Simulation summary

HfSiCSn (P3m1), cell parameters taken from GeSiCSn by HISS -> min. optical phonon freq. at Γ (imag. as negative) 98.36 cm^-1
FeZnSb (P4/nmm) by PET-OMat-S (machine-learned potential) -> min. optical phonon freq. at Γ (imag. as negative) 103.5 cm^-1
In4AsPBi2 (I-4), (001) biaxial strain, ε = +0.75% by PBEsol -> min. optical phonon freq. at Γ (imag. as negative) 30.86 cm^-1
GaZn2YMg (I-4m2), cell parameters taken from MgYZn2Pb by r2SCAN -> min. optical phonon freq. at Γ (imag. as negative) 65.17 cm^-1
GaInRb2S4 (P2/m) by SevenNet-l3i5 (machine-learned potential) -> min. optical phonon freq. at Γ (imag. as negative) -50.23 cm^-1
Co2CaO6 (P-31m), +0.75% [11-20] uniaxial strain by r2SCAN (remark: doubtful: the cells may differ in a second way, such as a distortion that only some of them made, so their differences needn't come from the stated change) -> min. optical phonon freq. at Γ (imag. as negative) -323.1 cm^-1
AuNiPt4 (P4/mmm) by PBEsol -> min. optical phonon freq. at Γ (imag. as negative) 55.55 cm^-1
Zn2Cd2MgS5 (Imm2) by r2SCAN -> min. optical phonon freq. at Γ (imag. as negative) 43.22 cm^-1
HfTi2Ag2NiAl3 (Amm2) by PBEsol -> min. optical phonon freq. at Γ (imag. as negative) 97.00 cm^-1
Sn4SiGe5 (Imm2), (010) biaxial strain, ε = -2% by PBEsol -> min. optical phonon freq. at Γ (imag. as negative) 33.17 cm^-1
NbInNa2O4 (I-42m) by PBEsol -> min. optical phonon freq. at Γ (imag. as negative) -111.2 cm^-1, average ε∞ 4.337, static refractive index n(0) averaged over directions 2.082, birefringence (ne − no) -0.042
Sc2GeSe4 (C2/m) by PET-MAD-S 1.6 (machine-learned potential) -> min. optical phonon freq. at Γ (imag. as negative) 43.91 cm^-1